[r2SCAN meta-GGA] Cl impurity at the Sigma 11 (113) symmetric tilt boundary about [1-10] in fcc Ag, one solute atom per 0.70 nm² (remark: not checked against measurements): free-surface segregation energy from a substitutional site in bulk Ag (negative if bound) (solute at its most stable site on either fracture surface) = -2.07 eV